Computed values

formula; space group; system; functional; remark; result
gaseous Pd(OH); -; name: hydroxopalladium; G0W0@ωB97X-D3(BJ)//ωB97X-D3(BJ); not checked against measurements; "binding energy of occupied level 7 (counted from the highest, with levels of like energy grouped) 11.4 eV; binding energy of occupied level 8 (counted from the highest, with levels of like energy grouped) 11.6 eV; binding energy of occupied level 9 (counted from the highest, with levels of like energy grouped) 12.2 eV; binding energy of occupied level 10 (counted from the highest, with levels of like energy grouped) 14.8 eV; binding energy of occupied level 11 (counted from the highest, with levels of like energy grouped) 28.5 eV"
BiSbTe3; P2/m; Ti on Bi's site, an ordered alloy; r²SCAN+rVV10; -; "Bader charge of the Ti atom (defect charge +1) 1.53 e; Bader charge of the Ti atom (defect charge 0) 1.43 e"
Ni(CH2CHCH2)2 on the Ni/Si-terminated (111) surface of NiSi at an initial I coverage of 5.2 atoms nm⁻²; -; 1.16 nm² cell; RPBE//rev-vdW-DF2; a rough estimate, and no saddle; energy to press the molecule through the layer, relative to the gas 2.31 eV
bare Cu(111) surface; -; "Cl atom (in Cl3Mo; bonded to Mo, and to Cu of the surface; one of 2 alike) of the adsorbed product of the step MoCl4* → MoCl3* + Cl* (earlier: MoCl5 dissociates at its bond to Cl), coverage 1.14 per nm²"; PBEsol ΔSCF on r²SCAN+rVV10 geometries; "not checked against measurements; the product may have lower forms"; core-level Cl 2p3/2 binding-energy shift (relative to Cl bonded to H in gaseous HCl, after adding the adsorbate-free surface's work function) -3.94 eV
hydroxylated monoclinic-HfO2(-111) carrying 2.3 terminal and 2.3 bridging OH/nm²; -; recoil ejection of OH from the surface, kick along the outward normal to the group OH as a whole, which has 2 O-Hf bonds to the surface and whose O lies 1.22 Å below the highest atom, 1.31 nm² cell at 0 K, one trajectory after a recoil of 8.009 eV; r²SCAN molecular dynamics; -; magnetic moment within the OH's atomic spheres (at 64.92 fs) 0.48 μB
clean iridium (111) surface; -; ordered monolayer of the thiol C11H22S (R-SH → RS* + ½ H2, R = undec-10-enyl), 3.93 molecules per nm², 1 per cell; rev-vdW-DF2; not checked against measurements; work function of the uncoated surface 5.78 eV
B-tantalum pentoxide; C2/c, no. 15; Co-for-Ta substitution; DD-RSH-CAM; "a further charge may be stable; this method missed its lab check"; "highest stable charge 6 e; lowest stable charge -3 e"
cubic yttrium oxide; Ia-3, no. 206; N-for-O substitution complexed with a N-for-O substitution, in its lowest form at each charge; HSE06 hybrid DFT; "depends on the cell's size; its two charges lie on unlike sites or axes; not checked against measurements"; transition level above valence band (+4/+3) 0.82 eV